Calculated properties

We ran HSE06 on Mg2MnReN4 (I-42m) and found that its computed Eg is 0.6 eV.